Computed values

At the r²SCAN+rVV10 level, orthorhombic Tl4AtBr3 [Cmmm] shows a first-neighbor distance r(Tl–Br) of 3.26 Å and a first-neighbor distance r(Tl–At) of 3.46 Å.
According to DFT (r2SCAN), CaPdAl [P-62m] has a first-neighbor distance r(Pd–Al) of 2.71 Å and a first-neighbor distance r(Ca–Pd) of 2.90 Å.
At the r²SCAN+rVV10 level, tetragonal La5Sn2OSe [P4/mmm] shows a first-neighbor distance r(La–O) of 2.37 Å, a first-neighbor distance r(La–Se) of 2.90 Å and a first-neighbor distance r(La–Sn) of 3.39 Å.
At the r²SCAN+rVV10 level, monoclinic C12H14CdN4O7S [Cc] shows a first-neighbor distance r(O–H) of 0.98 Å, a first-neighbor distance r(C–H) of 1.08 Å, a first-neighbor distance r(O–N) of 1.23 Å, a first-neighbor distance r(C–N) of 1.33 Å, a NN C–C separation of 1.39 Å and a first-neighbor distance r(C–S) of 1.81 Å.